Crystal	System	Theory	Remark	Result
gaseous trimethylaluminium (AlMe3)	Al atom (bonded to 3 C), gas phase, single molecule	HSE06 ΔSCF on r2SCAN+rVV10 geometries	its lab check passed, but lacked some of these elements	Al 2p3/2 CLS relative to Al coordinated to 3 Cl in an isolated AlCl₃ molecule -3.34 eV
α-AlF₃(01-12) at its fivefold-coordinated site	reaction Al(acac)* + F* + Sn(acac)2(g) → Al(acac)2* + SnF(acac)(g) at a top Al atom (originally bonded to 5 F), surface unit cell of 1.92 nm²	ωB97M-V//r2SCAN+rVV10	not checked against measurements; a state may be metastable	reaction energy of the ligand's uptake 0.02 eV